| formula | case | method | remark | electronic energy gap (quartet minus sextet) [eV] |
|---|---|---|---|---|
| gaseous Re(NMe2)⁺ | sextet, cation of: (dimethylamido)rhenium | r²SCAN-D4//ωB97X-D3(BJ) | a ground state's spin is unsure | 0.29 |